Q: What does HSE06 give for amorphous As27Ge18Ga10Te45 (remark: a learned potential made the glass)?
A: The theoretical E_g (without band tails) is 1.43 eV.

Q: What does HSE06 give for a-Ga6Ge10As6Te8.6Se69.4 (remark: a learned potential made the glass)?
A: The theoretical E_g (without band tails) is 1.80 eV.

Q: What does HSE06 give for a-As18Sb13Te56.6Se12.4 (remark: a learned potential made the glass)?
A: The theoretical E_g (without band tails) is 1.28 eV.

Task: estimate the HSE06 result for a-Ge24Si16Se60 (remark: a learned potential made the glass).
Answer: theoretical E_g (without band tails) 2.47 eV